DFT results

## amorphous Al2O3 surface with OH at an areal density of 7.2 nm⁻², surface Al atom (bonded to 5 O, and to F of the adsorbate; 3.5 Å below the adsorbate-free surface's top heavy atom) beside reacted XeF2 (split into Xe (with no bond to the surface) and 2 × F (on Al)), coverage = 0.90/nm2
r2SCAN on r2SCAN+rVV10 geometries results
remark: one small patch, and a learned potential made the glass; the surface is metastable, as it has a lower form; other products may be lower
ground-state partial charge on Al from Bader analysis: 2.52 e
Bader charge of Al with the core hole (hole charge included): 3.00 e

## AlN, v_Al–S_N, charge -2, atom: Al with 3 N at 1.87 to 1.88 Å and 1 S at 2.20 Å, 2.2 Å from the defect
DFT (r2SCAN) results
ground-state q_Bader(Al): 2.37 e
change in Al Bader charge relative to the perfect crystal: -0.03 e